Relaxed structures from a DFT study of Ge on Al's site next to a vacancy of O in Al2O3 (R-3c)

They can include metastable forms and reference structures, such as a clean host or a free molecule. Learned potentials proposed many of the starting structures, and made any amorphous part.

A periodic cell (Al75GeO113, charge -3), relaxed in HSE06:
189
Lattice="4.7596 10.9917 -4.3321 7.1393 -9.6178 -4.3321 -11.8989 -1.374 -4.3321" pbc="T T T"
Al -0.003 -0.009 -11.108
Al -0.005 -2.747 -10.597
Al -2.362 1.351 -10.584
Al 2.391 1.374 -10.608
O -0.653 1.321 -9.877
O -3.116 -5.393 -9.761
O -0.914 -4.157 -9.81
O -3.105 -2.86 -9.768
O 1.651 -2.864 -9.754
O -0.69 -1.258 -9.822
O -3.319 0 -9.785
O 1.5 -0.009 -9.779
O -3.094 2.847 -9.75
O 1.672 2.85 -9.762
O -0.919 4.123 -9.758
O 4.029 -1.263 -9.745
O 6.191 0.009 -9.71
O 4.027 1.267 -9.746
O -3.136 5.352 -9.736
Al -4.759 -5.497 -8.898
Al -0.006 -5.483 -8.91
Al 2.395 -1.388 -8.897
Al 7.141 -1.371 -8.9
Al -4.748 2.748 -8.888
Al 0.015 2.748 -8.935
Al 4.754 2.752 -8.901
Al -2.43 6.847 -8.897
Al -2.348 -1.351 -8.744
Al 0.082 0.007 -8.508
Al -4.758 -8.245 -8.438
Al -2.388 -4.108 -8.442
Al 2.358 -4.116 -8.404
Al -4.761 0.022 -8.439
Al 4.768 0.003 -8.413
Al 9.517 -0.003 -8.449
Al -2.373 4.112 -8.42
Al 2.389 4.124 -8.436
Al -4.765 8.244 -8.432
O -1.538 0.05 -7.908
O -1.605 -2.691 -7.726
O -3.928 -1.343 -7.664
O -3.821 -9.627 -7.62
O -6.413 -8.354 -7.609
O -1.654 -8.353 -7.588
O -4.032 -6.771 -7.592
O 0.716 -6.744 -7.575
O -6.224 -5.516 -7.596
O -1.47 -5.501 -7.595
O -4.053 -4.253 -7.608
O 0.712 -4.22 -7.581
O 5.498 -4.224 -7.578
O -6.406 -2.635 -7.586
O 3.128 -2.637 -7.587
O 7.871 -2.638 -7.582
O 0.96 -1.37 -7.609
O 5.686 -1.377 -7.577
O 10.448 -1.377 -7.611
O -6.422 -0.103 -7.586
O 3.131 -0.112 -7.582
O 7.868 -0.113 -7.597
O -4.021 1.503 -7.582
O 0.789 1.505 -7.631
O 5.492 1.497 -7.578
O 10.249 1.486 -7.615
O -6.22 2.75 -7.579
O 8.062 2.749 -7.587
O -1.415 2.772 -7.602
O 3.317 2.754 -7.585
O -4.03 4.014 -7.586
O 0.747 4.022 -7.581
O 5.49 4.019 -7.57
O -6.407 5.606 -7.591
O -1.673 5.587 -7.55
O 3.114 5.6 -7.583
O -3.858 6.861 -7.581
O -6.406 8.13 -7.617
O -1.682 8.104 -7.555
O -4.023 9.726 -7.586
O 3.29 -5.464 -7.545
O 0.906 6.829 -7.509
Al -2.209 1.288 -6.816
Al -7.129 -6.88 -6.737
Al -2.386 -6.865 -6.742
Al 2.359 -6.846 -6.711
Al -4.679 -2.699 -6.722
Al -0.132 -2.661 -6.748
Al 4.766 -2.742 -6.725
Al 9.522 -2.736 -6.739
Al -7.137 1.374 -6.732
Al 2.402 1.367 -6.744
Al 7.155 1.37 -6.735
Al -4.766 5.481 -6.726
Al -0.012 5.492 -6.721
Al 4.757 5.505 -6.74
Al -2.381 9.607 -6.729
Al -0.005 -5.459 -6.269
Al 4.759 -5.501 -6.256
Al -7.152 -1.399 -6.266
Al -9.528 2.748 -6.261
Al 0.056 2.789 -6.28
Al 4.771 2.754 -6.256
Al -2.383 6.871 -6.254
Al 2.367 6.87 -6.269
Al 7.134 6.861 -6.258
Al 2.376 -9.614 -6.231
Al -4.765 -5.458 -6.241
Al 2.359 -1.402 -6.243
Al 7.155 -1.364 -6.245
Al -4.717 2.712 -6.241
Ge -2.83 -0.65 -5.61
O 6.384 0.122 -5.458
O 4.033 -9.728 -5.412
O 1.637 -8.131 -5.382
O 6.403 -8.142 -5.445
O -0.909 -6.865 -5.42
O 3.835 -6.856 -5.393
O -3.103 -5.665 -5.414
O 1.646 -5.616 -5.403
O 6.416 -5.613 -5.426
O -5.627 -4.096 -5.407
O -0.733 -4.01 -5.42
O 4.061 -4.018 -5.403
O -3.515 -3.082 -5.383
O -8.102 -2.76 -5.412
O 1.562 -2.808 -5.403
O 6.222 -2.747 -5.419
O -5.601 -1.56 -5.371
O -10.251 -1.483 -5.413
O -0.429 -1.51 -5.379
O 4.036 -1.489 -5.413
O -7.884 0.108 -5.423
O 1.701 0.136 -5.418
O -10.446 1.37 -5.428
O -5.732 1.391 -5.4
O 3.86 1.382 -5.414
O -0.782 1.474 -5.427
O -7.889 2.642 -5.413
O 1.698 2.657 -5.427
O 6.41 2.652 -5.415
O -3.118 2.764 -5.386
O -5.488 4.23 -5.415
O 4.039 4.237 -5.414
O -0.709 4.26 -5.411
O -3.309 5.524 -5.401
O 1.47 5.492 -5.394
O 6.218 5.49 -5.412
O -0.736 6.763 -5.396
O 4.031 6.754 -5.424
O 1.661 8.343 -5.393
O 6.404 8.34 -5.415
O 3.829 9.622 -5.446
Al 4.758 -8.243 -4.579
Al -2.382 -4.127 -4.594
Al 2.41 -4.139 -4.568
Al -9.522 -0.003 -4.586
Al -0.004 0.026 -4.632
Al 4.774 -0.005 -4.573
Al 2.395 4.127 -4.569
Al -2.369 4.171 -4.561
Al 4.753 8.246 -4.588
Al -4.833 -0.045 -4.522
Al -2.507 1.446 -4.181
Al 2.377 -6.878 -4.081
Al -4.784 -2.821 -4.098
Al 0.042 -2.723 -4.121
Al 4.776 -2.744 -4.077
Al -7.15 1.391 -4.094
Al 2.388 1.371 -4.101
Al 0.015 5.502 -4.089
Al 4.766 5.494 -4.09
O -1.658 -2.867 -3.264
O -1.518 0.006 -3.345
O -1.67 2.875 -3.251
O 0.921 4.114 -3.252
O 3.106 5.38 -3.259
O 3.11 -5.394 -3.243
O 0.93 -4.124 -3.243
O 3.13 -2.872 -3.225
O 0.749 -1.257 -3.195
O -6.253 0.009 -3.229
O 3.303 -0.006 -3.249
O -4.074 1.3 -3.152
O 0.735 1.259 -3.25
O 3.11 2.859 -3.248
O -4.134 -1.35 -3.097
Al -2.412 -1.379 -2.46
Al 2.381 -1.384 -2.4
Al -0.017 2.737 -2.428
Al 0.007 -0.012 -1.958

A periodic cell (Al75GeO113, charge -1), relaxed in HSE06:
189
Lattice="4.7596 10.9917 -4.3321 7.1393 -9.6178 -4.3321 -11.8989 -1.374 -4.3321" pbc="T T T"
Al -0.004 0.001 -11.071
Al -0.012 -2.74 -10.579
Al -2.381 1.358 -10.583
Al 2.383 1.371 -10.591
O -3.114 -5.392 -9.753
O -0.916 -4.152 -9.792
O -3.108 -2.866 -9.761
O -0.726 -1.245 -9.759
O -3.314 -0.007 -9.757
O 1.466 0.004 -9.75
O 6.221 0.001 -9.753
O -0.709 1.286 -9.782
O -0.927 4.122 -9.752
O 1.647 -2.857 -9.748
O 4.031 -1.257 -9.747
O 4.035 1.264 -9.748
O 1.657 2.85 -9.747
O -3.109 2.853 -9.746
O -3.125 5.37 -9.741
Al -4.759 -5.5 -8.904
Al -0.004 -5.492 -8.907
Al 2.38 -1.371 -8.899
Al 7.139 -1.375 -8.904
Al 4.759 2.749 -8.904
Al -4.764 2.752 -8.906
Al 0.003 2.753 -8.915
Al -2.409 6.861 -8.904
Al -2.377 -1.383 -8.808
Al -4.759 -8.249 -8.425
Al -2.377 -4.124 -8.438
Al 2.372 -4.116 -8.416
Al -4.768 0 -8.438
Al 0.003 0.008 -8.437
Al 4.763 0 -8.423
Al 9.518 0 -8.427
Al -2.385 4.133 -8.431
Al 2.379 4.112 -8.426
Al -4.765 8.251 -8.416
O -1.585 -2.69 -7.701
O -3.92 -1.394 -7.652
O -1.654 0.007 -7.683
O -3.833 -9.621 -7.588
O -6.412 -8.36 -7.589
O -1.65 -8.357 -7.58
O -4.033 -6.77 -7.583
O 0.724 -6.753 -7.577
O -6.222 -5.511 -7.592
O -1.463 -5.505 -7.587
O 3.301 -5.487 -7.574
O -4.041 -4.256 -7.593
O 0.728 -4.235 -7.581
O 5.493 -4.236 -7.581
O -6.419 -2.639 -7.583
O 3.12 -2.635 -7.589
O 7.869 -2.638 -7.586
O 0.939 -1.366 -7.591
O 5.685 -1.376 -7.587
O 10.442 -1.372 -7.591
O -6.417 -0.103 -7.584
O 3.119 -0.11 -7.581
O 7.867 -0.114 -7.592
O -4.041 1.494 -7.577
O 0.736 1.492 -7.582
O 5.49 1.489 -7.585
O 10.247 1.486 -7.591
O 3.304 2.746 -7.58
O 8.061 2.744 -7.582
O -6.223 2.754 -7.583
O -1.447 2.78 -7.59
O -4.037 4.015 -7.586
O 0.732 4.007 -7.579
O 5.486 4.012 -7.575
O -6.411 5.61 -7.588
O -1.663 5.605 -7.569
O 3.107 5.6 -7.58
O -3.844 6.872 -7.579
O -6.412 8.135 -7.583
O -1.661 8.129 -7.574
O -4.025 9.732 -7.576
O 0.91 6.846 -7.535
Al -0.044 -2.722 -6.752
Al -2.371 1.426 -6.783
Al -7.138 -6.879 -6.742
Al -2.383 -6.871 -6.739
Al 2.366 -6.849 -6.719
Al -4.756 -2.761 -6.748
Al 4.764 -2.746 -6.737
Al 9.52 -2.744 -6.74
Al -7.143 1.379 -6.735
Al 2.389 1.367 -6.737
Al 7.144 1.367 -6.739
Al -4.768 5.499 -6.734
Al -0.009 5.485 -6.728
Al 4.757 5.498 -6.737
Al -2.373 9.624 -6.739
Al 2.381 -9.609 -6.265
Al -4.769 -5.49 -6.254
Al -0.006 -5.481 -6.262
Al 4.763 -5.501 -6.258
Al -7.125 -1.369 -6.257
Al 7.148 -1.371 -6.253
Al -9.524 2.749 -6.257
Al 0.008 2.745 -6.263
Al -4.764 2.753 -6.257
Al 4.764 2.75 -6.258
Al -2.383 6.874 -6.254
Al 2.368 6.866 -6.259
Al 7.134 6.869 -6.257
Al 2.372 -1.393 -6.248
Ge -2.497 -1.183 -5.912
O 4.033 -9.731 -5.421
O 1.646 -8.132 -5.4
O 6.41 -8.14 -5.426
O -0.92 -6.869 -5.414
O 3.839 -6.863 -5.404
O -3.114 -5.641 -5.41
O 1.649 -5.617 -5.408
O 6.414 -5.616 -5.421
O -5.573 -4.048 -5.426
O -0.734 -4.007 -5.419
O 4.052 -4.02 -5.412
O -3.458 -2.959 -5.371
O 1.536 -2.804 -5.417
O -8.066 -2.739 -5.408
O 6.22 -2.749 -5.419
O -10.242 -1.479 -5.399
O -5.482 -1.481 -5.415
O -0.441 -1.498 -5.367
O 4.035 -1.49 -5.415
O -7.867 0.113 -5.413
O 1.692 0.13 -5.408
O 6.387 0.116 -5.445
O -10.442 1.369 -5.419
O -5.707 1.402 -5.412
O -0.942 1.355 -5.431
O 3.849 1.384 -5.412
O -7.879 2.637 -5.415
O 1.652 2.638 -5.413
O 6.408 2.643 -5.416
O -3.107 2.682 -5.434
O -5.489 4.238 -5.416
O -0.725 4.229 -5.412
O 4.029 4.234 -5.416
O -3.307 5.506 -5.412
O 1.457 5.489 -5.404
O 6.212 5.495 -5.416
O -0.736 6.753 -5.405
O 4.026 6.759 -5.42
O 1.652 8.355 -5.417
O 6.416 8.353 -5.403
O 3.836 9.616 -5.42
Al 4.759 -8.246 -4.574
Al -2.379 -4.151 -4.568
Al 2.406 -4.142 -4.572
Al -9.515 0.004 -4.57
Al -4.723 0.046 -4.596
Al 0.045 0.015 -4.559
Al 4.761 -0.004 -4.575
Al -2.379 4.141 -4.57
Al 2.38 4.122 -4.57
Al 4.76 8.243 -4.57
Al 2.377 -6.88 -4.085
Al -4.782 -2.784 -4.087
Al 4.764 -2.751 -4.089
Al 0.051 -2.74 -4.095
Al -7.137 1.377 -4.088
Al -2.428 1.389 -4.108
Al 2.398 1.376 -4.092
Al 0.006 5.496 -4.088
Al 4.755 5.499 -4.091
O -1.648 -2.859 -3.269
O -4.02 -1.269 -3.264
O -1.466 -0.01 -3.286
O 0.734 1.264 -3.254
O -1.657 2.858 -3.255
O 3.101 5.381 -3.258
O 3.109 -5.393 -3.247
O 0.93 -4.128 -3.241
O 3.123 -2.868 -3.231
O 0.762 -1.258 -3.193
O -6.211 0.006 -3.249
O 3.31 0.003 -3.243
O -4.045 1.295 -3.195
O 3.108 2.862 -3.248
O 0.919 4.116 -3.248
Al -2.376 -1.379 -2.417
Al 2.401 -1.374 -2.39
Al -0.005 2.743 -2.41
Al 0.014 -0.012 -1.921

A periodic cell (Al75GeO113, charge +2, net moment 1 μB), relaxed in HSE06:
189
Lattice="4.7596 10.9917 -4.3321 7.1393 -9.6178 -4.3321 -11.8989 -1.374 -4.3321" pbc="T T T"
Al 0.003 0.001 -11.072
Al 0.006 -2.751 -10.595
Al -2.379 1.379 -10.591
Al 2.38 1.372 -10.586
O -0.919 -4.128 -9.758
O 6.218 -0.002 -9.75
O 4.043 1.262 -9.759
O -0.923 4.128 -9.755
O -3.109 -5.383 -9.749
O -3.112 -2.861 -9.749
O 1.654 -2.865 -9.749
O -0.728 -1.257 -9.74
O 4.034 -1.265 -9.748
O -3.301 0.002 -9.736
O 1.455 0.001 -9.743
O -0.738 1.259 -9.725
O -3.108 2.856 -9.737
O 1.654 2.858 -9.744
O -3.111 5.387 -9.75
Al -2.383 -1.38 -8.964
Al -4.763 -5.491 -8.905
Al 0.01 -5.491 -8.912
Al 2.382 -1.377 -8.908
Al 7.14 -1.381 -8.902
Al 4.756 2.749 -8.897
Al -4.764 2.757 -8.921
Al 0.01 2.76 -8.919
Al -2.392 6.876 -8.909
Al -4.758 -8.237 -8.412
Al -2.376 -4.153 -8.448
Al 2.388 -4.122 -8.431
Al -4.762 -0.007 -8.422
Al 0.007 -0.003 -8.421
Al 4.757 -0.001 -8.415
Al 9.519 0.002 -8.415
Al 2.385 4.12 -8.418
Al -2.38 4.152 -8.448
Al -4.764 8.243 -8.423
O -3.84 -9.617 -7.578
O -6.411 -8.355 -7.578
O -1.66 -8.356 -7.577
O -4.029 -6.753 -7.577
O 0.733 -6.767 -7.582
O -6.216 -5.486 -7.58
O -1.45 -5.506 -7.587
O 3.313 -5.506 -7.594
O 0.743 -4.251 -7.588
O -4.022 -4.231 -7.583
O 5.488 -4.223 -7.582
O -1.614 -2.671 -7.624
O -6.417 -2.63 -7.576
O 3.106 -2.637 -7.584
O 7.871 -2.632 -7.584
O 0.918 -1.377 -7.581
O 5.684 -1.37 -7.58
O 10.443 -1.37 -7.584
O -6.41 -0.113 -7.569
O 3.103 -0.111 -7.583
O 7.868 -0.109 -7.579
O 0.708 1.484 -7.563
O 5.489 1.485 -7.577
O 10.248 1.488 -7.575
O -6.203 2.734 -7.578
O 3.3 2.743 -7.579
O 8.063 2.748 -7.578
O -1.435 2.795 -7.6
O -4.018 3.992 -7.575
O 0.736 4.01 -7.579
O 5.489 4.006 -7.576
O -6.407 5.605 -7.584
O -1.647 5.617 -7.587
O 3.11 5.606 -7.58
O -3.836 6.868 -7.584
O 0.927 6.861 -7.58
O -6.413 8.132 -7.581
O -1.65 8.136 -7.582
O -4.028 9.731 -7.583
O -3.825 -1.373 -7.532
O -1.689 -0.121 -7.525
O -4.009 1.444 -7.528
Al -4.775 -2.773 -6.753
Al 9.523 -2.749 -6.753
Al -7.167 1.371 -6.763
Al -2.321 1.469 -6.841
Al -7.138 -6.864 -6.749
Al -2.384 -6.868 -6.733
Al 2.369 -6.84 -6.718
Al 0.05 -2.778 -6.748
Al 4.757 -2.74 -6.741
Al 2.379 1.371 -6.74
Al 7.138 1.374 -6.739
Al -4.76 5.497 -6.746
Al 0 5.492 -6.736
Al 4.759 5.493 -6.737
Al -2.39 9.601 -6.727
Al -2.31 -1.552 -6.379
Al -4.756 -5.5 -6.261
Al -0.008 -5.506 -6.257
Al -7.185 -1.374 -6.278
Al 2.382 -1.369 -6.258
Al 7.135 -1.377 -6.26
Al 4.758 2.746 -6.252
Al -9.519 2.755 -6.259
Al -4.754 2.758 -6.272
Al 0.018 2.76 -6.261
Al -2.378 6.865 -6.259
Al 7.135 6.872 -6.26
Al 2.385 -9.617 -6.188
Al 4.766 -5.477 -6.239
Al 2.382 6.862 -6.249
O 4.036 -9.728 -5.413
O 1.653 -8.129 -5.414
O 6.406 -8.131 -5.424
O -0.923 -6.873 -5.413
O 3.839 -6.869 -5.422
O -3.108 -5.605 -5.414
O 1.649 -5.607 -5.416
O 6.415 -5.604 -5.403
O -5.486 -4 -5.417
O -0.73 -4.01 -5.425
O 4.025 -4.005 -5.415
O -8.069 -2.746 -5.418
O -3.301 -2.735 -5.413
O 1.45 -2.744 -5.417
O 6.214 -2.744 -5.413
O -10.249 -1.483 -5.419
O -5.52 -1.496 -5.4
O -0.761 -1.494 -5.427
O 4.028 -1.482 -5.416
O -7.866 0.119 -5.411
O 1.632 0.11 -5.417
O 6.419 0.111 -5.4
O -1.016 1.325 -5.424
O -10.439 1.375 -5.413
O -5.685 1.386 -5.401
O 3.83 1.372 -5.413
O -3.109 2.547 -5.401
O -7.858 2.633 -5.421
O 1.638 2.629 -5.408
O 6.417 2.633 -5.401
O -5.478 4.224 -5.42
O -0.737 4.218 -5.415
O 4.032 4.23 -5.41
O -3.3 5.484 -5.424
O 1.453 5.491 -5.413
O 6.217 5.498 -5.414
O -0.728 6.752 -5.417
O 4.03 6.757 -5.414
O 1.648 8.36 -5.423
O 6.405 8.359 -5.421
O 3.835 9.627 -5.425
Al 4.764 -8.238 -4.564
Al -2.371 -4.137 -4.561
Al 2.377 -4.12 -4.571
Al -9.526 -0.004 -4.569
Ge -4.779 -0.007 -4.566
Al -0.017 -0.021 -4.581
Al 4.755 0.001 -4.583
Al -2.376 4.148 -4.565
Al 2.379 4.121 -4.572
Al 4.758 8.244 -4.577
Al 2.379 -6.867 -4.078
Al -4.765 -2.799 -4.08
Al -0.005 -2.762 -4.088
Al 4.753 -2.746 -4.094
Al -7.185 1.401 -4.088
Al 2.361 1.368 -4.096
Al 0.004 5.499 -4.085
Al 4.76 5.496 -4.092
Al -2.319 1.48 -3.992
O 0.921 -4.126 -3.251
O -1.655 -2.864 -3.252
O 3.1 -2.858 -3.253
O -4.039 -1.277 -3.251
O 0.702 -1.258 -3.256
O -6.193 0.016 -3.265
O -1.517 -0.003 -3.3
O 3.288 0 -3.251
O 0.695 1.261 -3.261
O 3.095 2.854 -3.252
O 3.109 -5.383 -3.249
O -3.995 1.262 -3.236
O -1.621 2.909 -3.227
O 0.926 4.127 -3.245
O 3.113 5.379 -3.249
Al -2.364 -1.386 -2.393
Al 2.363 -1.381 -2.411
Al 0.025 2.763 -2.382
Al 0.008 0.007 -1.919

A periodic cell (Al75GeO113, charge +3), relaxed in HSE06:
189
Lattice="4.7596 10.9917 -4.3321 7.1393 -9.6178 -4.3321 -11.8989 -1.374 -4.3321" pbc="T T T"
Al 0.022 0.002 -11.102
Al 0.033 -2.771 -10.62
Al -2.375 1.391 -10.597
Al 2.387 1.379 -10.591
O 1.66 -2.866 -9.751
O -0.656 -1.264 -9.77
O 4.035 1.261 -9.751
O -3.119 -5.356 -9.738
O -0.944 -4.087 -9.726
O -3.147 -2.8 -9.675
O 4.039 -1.266 -9.74
O -3.331 -0.011 -9.696
O 1.473 0 -9.747
O 6.223 -0.002 -9.749
O -0.742 1.23 -9.716
O -3.115 2.856 -9.748
O 1.645 2.856 -9.745
O -0.931 4.089 -9.738
O -3.111 5.373 -9.744
Al -2.258 -1.351 -9.09
Al -4.779 -5.499 -8.91
Al -0.008 -5.491 -8.911
Al 2.396 -1.386 -8.912
Al 7.139 -1.375 -8.904
Al 0.001 2.734 -8.895
Al -4.762 2.832 -8.921
Al 4.759 2.751 -8.924
Al -2.417 6.845 -8.872
Al -4.912 0.211 -8.584
Al 0.064 0.004 -8.452
Al -4.76 -8.242 -8.422
Al -2.412 -4.136 -8.425
Al 2.393 -4.132 -8.435
Al 4.752 -0.001 -8.424
Al 9.524 -0.002 -8.43
Al -2.371 4.118 -8.421
Al 2.373 4.107 -8.421
Al -4.755 8.249 -8.425
O -3.837 -9.611 -7.579
O -6.409 -8.36 -7.575
O -1.649 -8.355 -7.582
O 0.726 -6.759 -7.585
O -4.028 -6.749 -7.578
O -6.213 -5.493 -7.566
O -1.464 -5.479 -7.578
O 3.308 -5.508 -7.593
O -4.051 -4.206 -7.56
O 0.732 -4.243 -7.597
O 5.488 -4.231 -7.581
O -6.4 -2.645 -7.579
O -1.728 -2.57 -7.568
O 3.102 -2.637 -7.58
O 7.872 -2.621 -7.565
O 0.901 -1.379 -7.578
O 5.686 -1.359 -7.565
O 10.436 -1.366 -7.565
O -1.785 -0.185 -7.585
O -6.386 -0.104 -7.586
O 3.1 -0.116 -7.577
O 7.874 -0.109 -7.572
O -4.054 1.464 -7.598
O 0.713 1.468 -7.567
O 5.482 1.484 -7.587
O 10.241 1.477 -7.559
O -6.217 2.749 -7.593
O -1.465 2.731 -7.581
O 3.294 2.741 -7.585
O 8.069 2.747 -7.586
O -4.027 3.999 -7.579
O 0.722 3.998 -7.579
O 5.475 4.015 -7.604
O -6.412 5.605 -7.584
O -1.657 5.599 -7.565
O 3.108 5.61 -7.588
O -3.84 6.867 -7.579
O 0.935 6.874 -7.591
O -6.406 8.129 -7.597
O -1.666 8.131 -7.571
O -4.031 9.732 -7.582
Al 2.382 -6.875 -6.75
Al 9.525 -2.755 -6.754
Al -2.412 1.41 -6.752
Al 7.132 1.38 -6.821
Al -7.153 -6.873 -6.743
Al -2.369 -6.874 -6.741
Al 0.086 -2.794 -6.742
Al 4.76 -2.75 -6.748
Al -7.151 1.392 -6.729
Al 2.378 1.371 -6.733
Al -4.755 5.491 -6.742
Al -0.002 5.481 -6.73
Al 4.759 5.497 -6.743
Al -2.392 9.62 -6.729
Al -4.939 -2.964 -6.596
Al 0.002 -5.512 -6.261
Al 4.758 -5.495 -6.258
Al -7.163 -1.362 -6.256
Al 2.397 -1.364 -6.254
Al 7.125 -1.368 -6.254
Al -9.524 2.756 -6.254
Al -4.784 2.75 -6.254
Al 4.725 2.771 -6.291
Al 7.143 6.881 -6.265
Al 2.38 -9.621 -6.25
Al -4.755 -5.584 -6.242
Ge -2.239 -1.394 -6.152
Al -0.005 2.742 -6.249
Al -2.38 6.861 -6.238
Al 2.378 6.867 -6.243
O -3.301 -2.727 -5.503
O -5.461 -1.526 -5.473
O -3.162 0.02 -5.513
O 6.396 2.719 -5.485
O 4.034 -9.732 -5.42
O 1.654 -8.135 -5.428
O 6.412 -8.135 -5.413
O -0.93 -6.869 -5.421
O 3.835 -6.875 -5.425
O -3.109 -5.608 -5.413
O 1.65 -5.606 -5.426
O 6.407 -5.609 -5.409
O -0.729 -3.983 -5.44
O 4.033 -4.01 -5.418
O -8.045 -2.753 -5.415
O 1.462 -2.745 -5.415
O 6.215 -2.741 -5.408
O -10.235 -1.481 -5.417
O -0.661 -1.465 -5.402
O 4.038 -1.484 -5.412
O -7.862 0.117 -5.419
O 1.662 0.114 -5.405
O 6.434 0.141 -5.357
O -0.953 1.336 -5.428
O -10.442 1.383 -5.409
O -5.683 1.363 -5.42
O 3.849 1.383 -5.414
O -7.871 2.644 -5.416
O -3.118 2.593 -5.416
O 1.646 2.63 -5.411
O -5.496 4.233 -5.421
O -0.732 4.222 -5.412
O 4.021 4.247 -5.423
O -3.303 5.483 -5.416
O 1.451 5.497 -5.415
O 6.205 5.524 -5.423
O -0.724 6.757 -5.411
O 4.025 6.771 -5.421
O 1.652 8.359 -5.42
O 6.417 8.363 -5.424
O 3.837 9.619 -5.42
O -5.487 -4.087 -5.339
Al 4.761 -8.24 -4.581
Al -2.353 -4.163 -4.553
Al 2.388 -4.133 -4.579
Al -9.517 0.006 -4.572
Al -4.796 -0.014 -4.561
Al 4.743 -0.004 -4.575
Al -2.377 4.121 -4.574
Al 2.373 4.124 -4.574
Al 4.769 8.247 -4.587
Al 0.046 0.052 -4.523
Al 2.375 -6.865 -4.103
Al 0.033 -2.765 -4.051
Al 4.747 -2.764 -4.109
Al -7.144 1.378 -4.088
Al -2.358 1.408 -4.051
Al 2.397 1.391 -4.087
Al 0 5.5 -4.081
Al 4.745 5.501 -4.097
Al -4.789 -2.758 -3.992
O 3.106 -5.386 -3.255
O 0.927 -4.128 -3.253
O 3.109 -2.859 -3.254
O -1.654 -2.847 -3.287
O -4.024 -1.272 -3.27
O -6.213 -0.017 -3.266
O -1.464 -0.003 -3.273
O -4.022 1.24 -3.277
O 0.732 -1.254 -3.247
O 3.32 0.005 -3.248
O 0.736 1.272 -3.243
O -1.638 2.868 -3.247
O 3.112 2.867 -3.248
O 0.927 4.131 -3.241
O 3.108 5.389 -3.244
Al -2.373 -1.372 -2.399
Al 2.387 -1.374 -2.404
Al 0.01 2.76 -2.395
Al 0.011 0.003 -1.902
